1. Ti2Fe(001) (space group I4/mmm), 9.4 Å thin film: r²SCAN+SOC (remark: doubtful) magnetic moment 0.01 μB per atom
2. Zn3STe2(010) (space group Imm2), 12.4 Å thin film: BEEF-vdW (remark: doubtful: it includes the strain energy of another functional's geometry) surface energy 0.26 J/m²
3. HfZrRuCo(110) (space group F-43m), 9.0 Å thin film: r²SCAN magnetic moment 0.19 μB per atom
4. theta-Al2O3 (space group C2/m), Re substituting for Al (4-fold site), 1 in 12: r²SCAN (remark: doubtful: two programs disagree under PBEsol) largest spin moment on one atom 1.087 μB
5. Be2SnGeP4 (space group I-4): HSE calculated smallest direct gap 1.875 eV, hole mass (harmonic mean over directions) 0.256 m_e
6. Ca2Ta2NiPd11 (space group I4/mmm): MACE-MPA-0 (machine-learned potential) transverse speed of sound in a polycrystal 2.392 km/s, elastic Debye temperature 313.8 K
7. CoNi3B4 (space group Cm): mBEEF (remark: doubtful: it includes the strain energy of another functional's geometry) energy of mixing from NiB and CoB in the Cmcm structure -0.768 meV/atom
8. PdIn2 (space group I4/mcm): HSE density of states within about 0.4 eV of the Fermi level 0.326 states/eV per atom